According to r²SCAN, tetragonal Ag1 Br5 Cl1 Cs2 Si1 (I4mm, no. 107) has an E_form of -1.3 eV per atom.